1. vanadium aluminum carbide (V2AlC) (P63/mmc), vanadium-site Sc: r²SCAN magnetic moment of Sc 0 μB, relaxation volume 8.2 Å³, shortest Sc-C distance 2.17 Å, shortest Sc-Al distance 2.73 Å